First-principles data

compound & symmetry & system & method & remark & result \\
\hline
Co$_2$Ag$_3$Cu$_3$ & C2/m & - & PBEsol & - & density of states N(E) averaged over approximately E$_F$ ± 0.4 eV 0.708 states/eV per atom; spin polarisation in the vicinity of the Fermi level -58.31 %; largest single-site spin moment (m$_{max}$) 1.726 μB \\
InGaS$_3$ & P6$_1$ & - & MS-PBEl & doubtful: it includes the strain energy of another functional's geometry & heat of formation -0.60 eV per atom \\
RhNiAuIn & F$\bar{4}$3m & - & r2SCAN & - & cell length a 6.259 Å \\
SrCaMgAsSb & Cmc2$_1$ & (100) face, 9.0 Å thick layer & HISS & - & CBM depth below vacuum 2.78 eV \\
InGa2AlP4 & Amm2 & S substituting for P (site 6 of 6), 1 in 16 & PBEsol & - & theoretical maximum gap around the Fermi energy 0.905 eV; theoretical energy separation between the highest filled and lowest empty states 0.000 eV \\
AuAg$_8$ & - & (110) film, ~12 Å thick ({100} of the parent cubic lattice), outermost Ag replaced by Cd & vdW-DF2 & - & density of states N(E) averaged over approximately E$_F$ ± 0.2 eV 0.305 states/eV per atom \\
monoclinic LaO$_8$ScTa$_2$ & P2, no. 3 & - & LAK & doubtful: it includes the strain energy of another functional's geometry & heat of formation -3.56 eV per atom \\
Zr$_6$Mn$_7$ & R$\bar{3}$m & (10$\bar{1}$1) face, 4.2 Å thick layer & r2SCAN & - & surface energy 2.27 J/m2 \\
Mg$_4$La$_2$IrRh & Amm2 & (010) face, 6.2 Å thick layer & HSE12s & doubtful: it includes the strain energy of another functional's geometry & surface energy 0.96 J/m2 \\
Rb2NiF5 & P4/mmm & neutral Rb vacancy, 32-atom cell & r2SCAN & - & total spin moment per cell 3 μB; largest single-site spin moment (m$_{max}$) 0.743 μB \\
TaPt8 & I4/mmm & - & PBEsol & - & cell volume per atom 15.2 Å3/atom \\
SrCo2GeN & Cmcm & (100) surface, 3.9 Å film & PBEsol & - & density of states N(E) averaged over approximately E$_F$ ± 0.2 eV 0.931 states/eV per atom \\